First-principles data

crystal, space group, system, functional, remark, result
"AbC BcA-stacked SnSSe/ZrS2 heterobilayer with SnSSe on top, ordered Se-Sn-S from the bottom", -, "sites labeled bottom to top, uppercase for anions and lowercase for cations, strained to the same lattice parameter", optB86b-vdW, not checked against measurements; sensitive to the choice of valence shells, interlayer sliding energy measured from the AbC AbC registry 16.69 meV per unit cell; spacing of the atomic planes bounding the van der Waals gap 3.092 angstrom
"TaCl5 on W(110) precovered with 0.5 ML O in threefold hollow sites, (2×1) cell", -, "coverage 0.88 per nm², reacted: split into TaCl3 (on O and W) and 2 × Cl (on W), 2 Ta-Cl bonds opened", r2SCAN+rVV10, not checked against measurements; other products may be lower, "ΔE_ads, reactive, from the gas phase (exothermic < 0) -3.07 eV"
4H-SiC, P63mc, "vanadium (V, which isn't a vacancy) on Si's site next to a vacancy of Si, on the hexagonal site of Si and the quasi-cubic site of Si, net spin 0 μB at charge +1 and 1 μB at charge 0, in a metastable form at charge +1", HISS, the same atoms are lower as another defect; the spin is unsure; may be a broken-symmetry spin state; a lower electronic state was found; such values missed their lab check, emission bandwidth at 0 K for electron capture by a center of charge +1 0.41 eV
non-crystalline In–Ga–Zn oxide with [In]:[Ga]:[Zn] = 2:3:1, -, "O atom (bonded to 2 Ga and 1 Zn at 1.82 to 1.99 Å), melt-quench model no. 5, without defects", LAK on r2SCAN geometries, such values missed their lab check; a learned potential made the glass, nuclear quadrupole coupling constant C_Q of ¹⁷O 5.16 MHz
(-111)-oriented monoclinic HfO2 after surface hydroxylation (2.3 × 10¹⁴ terminal and 2.3 × 10¹⁴ bridging OH groups/cm²), -, "Al atom (in AlClHO; bonded to O and Cl, and to 2 O of the surface) of the adsorbed product of the step O-AlMeCl* + H2O → O-AlCl(OH)* + CH4 (earlier: AlMe2Cl monomer binds at O-H and loses Me as CH4), adsorption density 0.76 nm⁻²", r2SCAN ΔSCF on r2SCAN+rVV10 geometries, "its lab check passed, but had no case like this; its calibration, in a metal, may not carry over; the product may have lower forms", "EB(Al 2p3/2) (adsorbate-free surface E_vac = 0, calibrated to one experimental line) 79.59 eV"
CH4* → CH3* + H* on Si/Ti-terminated Ti5Si3(0001), -, -, r2SCAN+rVV10//rev-vdW-DF2, "not checked against measurements; run without spin, with rev-vdW-DF2's change with spin added; the program warned about an electronic state", energy of reaction with all species adsorbed separately -1.98 eV
IrCl(CO)3* + Al* → Ir(CO)3* + AlCl* on Ir(111) (11.6 Al/nm² precoverage), -, 1.03 nm² of surface per periodic cell, harmonic transition-state theory on rev-vdW-DF2, "this method missed its lab check on clean surfaces' barriers; the surface itself rearranges; an adsorbed state may be short-lived; it may split as it lands; the layer rearranges into a higher form than its reference, and a lower one may exist; the barrier may be too high, as the path starts above the reactants' lowest state; the search may have missed a lower arrangement of the layer; the path may rise further; only an estimate, as no saddle converged; may be too fast, as any rise to the separated fragments isn't counted", base-10 logarithm of the per-site forward rate constant in s⁻¹ at 200 °C and unit coverages -3.5; base-10 logarithm of the per-site forward rate constant in s⁻¹ at 300 °C and unit coverages -0.6; base-10 logarithm of the per-site forward rate constant in s⁻¹ at 400 °C and unit coverages 1.4
reaction RhCl(CO)2* → RhCl(CO)* + CO* on Si-terminated MnP-type RhSi(011) (axes b < a < c) precovered with 20.2 Rh per nm², -, 1.58 nm² of surface per periodic cell, harmonic transition-state theory on optB88-vdW//rev-vdW-DF2, "the same calculation in rev-vdW-DF2 missed its lab check on clean surfaces' barriers; the surface itself rearranges; an adsorbed state may be short-lived; it may split as it lands; may be too fast, as any rise to the separated fragments isn't counted", log10(kf/s⁻¹) at 200 °C 11.1; log10(kf/s⁻¹) at 300 °C 11.4; log10(kf/s⁻¹) at 400 °C 11.6
cubic indium oxide, -, "vacant In site paired with a substitutional Ga impurity at the In site, first In site 6-coordinate by O, mean 2.19 Å, second In site 6-coordinate by O, mean 2.19 Å, spin-only moments 3 μB (charge +2) and 2 μB (charge +1)", r2SCAN, "the same atoms are lower as another defect; the carrier changes its orbital on the way; such barriers missed their lab check, and real ones can be far lower", "classical electron trapping barrier from configuration-coordinate potential energy curves, defect charge +2 before capture 1.69 eV"
amorphous In-Ga-O with In:Ga = 1:5, -, "Ga atom (bonded to 4 O at 1.81 to 1.86 Å), melt-quench model no. 6, without defects", LAK on r2SCAN geometries, such values missed their lab check; a learned potential made the glass, quadrupole interaction constant C_Q of the ⁷¹Ga nucleus -16.8 MHz
"bare CoSi2(111), ending in a Si-Co-Si trilayer", -, "ordered monolayer of the carboxylic acid C5H10O2 (R-COOH → RCOO* + ½ H2, R = butyl), packing density 4.1 molecules/nm², 2 per supercell", BEEF-vdW on rev-vdW-DF2 geometries, this kind of calculation missed its lab check; such changes were mostly too negative, work-function modification Δϕ due to the coating -2.53 eV
corundum (alumina), -, "O self-interstitial paired with a substitutional Si impurity at the Al site, charge +1, C1 symmetry, local vibrational mode: the 2nd highest of 2, shared by the defect's O and Si", r2SCAN, "its lab check passed, but had no case like this", Δω_harm (²⁸Si→³⁰Si at defect Si) -11.2 cm^-1; harmonic ¹⁶O → ¹⁸O isotope shift for the defect O atom -7.7 cm^-1
"initially bare Au(111), after adsorbing 1.1 Cl per nm²", -, 0.87 nm² cell, r2SCAN+rVV10, from a provisional projection, "average ICOHP(Cl–Au) (added Cl at fcc site, bound to 3 Au) -0.96 eV; average order of the Cl–Au bonds as given by ICOBI for added chlorine occupying an fcc hollow and attached to 3 Au 0.16"
wurtzite AlN, P63mc, "Na on Al's site, net spin 2 μB at charge +2 and 3 μB at charge +1", HSE06, "the spin is unsure; may be a broken-symmetry spin state; the carrier changes its orbital on the way; such barriers missed their lab check, and real ones can be far lower", "classical activation energy for hole capture at charge +1, from the CC diagram 0.08 eV; ΔEb for h⁺ capture (Marcus), initial charge state +1 0.08 eV"
HfO2 (polar orthorhombic Pca2₁) doped with Y on 12.5% of the cation sublattice and charge-balanced by vacancies on 3.12% of O sites, -, "(001) film with εxx = εyy = +2% in the film plane, one Hf28Y4O62 SQS supercell, homogeneous reversal, former spacer layers carrying the polarization afterwards and former polar layers acting as spacers", HSE06 on r2SCAN+rVV10 geometries, -, calculated band gap Eg (at the transition state) 5.5 eV
the reaction Al(C2H5)3* → Al(C2H5)2* + C2H5* on Al/Sc-terminated Al3Sc(111) precovered with 3.4 N(CH3)2 per nm², -, 1.16 nm² cell, harmonic transition-state theory on optB88-vdW//rev-vdW-DF2, "the same calculation in rev-vdW-DF2 missed its lab check on clean surfaces' barriers; the layer rearranges into a higher form than its reference, and a lower one may exist; any barrier to entering the layer is left out; may be too fast, as any rise to the separated fragments isn't counted", decadic logarithm of the reactive sticking coefficient at 300 °C in the absence of blocking by the layer -9.4